First-principles data

According to r2SCAN+rVV10, HfCp2Cl2 adsorbed on bare Mo(110) (coverage 0.89 per nm², intact) (remark: at best metastable, as a reacted form is lower in r2SCAN+rVV10) has a shortest bond from adsorbate Hf to surface Mo of 3.22 angstrom, a shortest bond from adsorbate Cl to surface Mo of 2.51 angstrom, a largest adsorption-induced change in Hf-Cl bond length of 0.299 angstrom, a largest adsorption-induced change in Hf-C bond length of 0.039 angstrom and a largest adsorption-induced change in C-H bond length of 0.021 angstrom.

At the ωB97M-V//ωB97X-D3(BJ) level, the gas-phase dissociation InEt(hmds)⁺ → In(hmds) + C2H5⁺ (hmds: bis(trimethylsilyl)amido) (remark: not checked against measurements) shows a ΔE_diss(0 K) of 2.94 eV.

According to r2SCAN+rVV10, the removal of one surface atom as ZnBr2(g) on initially bare wurtzite ZnO(10-10) after substituting 2 Br for each of 1.5 O per nm² (1.34 nm² cell) (remark: not checked against measurements; an upper bound) has an E_removal (easiest site found, any ligands from the surface) of 3.88 eV.

According to LDA, zb-Al0.83Sc0.17N:Lu with Lu on 12.5% of cation sites (stress-free, one quasi-random Al34Sc8Lu6N48 cell) (remark: not checked against measurements) has a lattice constant a of 4.504 angstrom.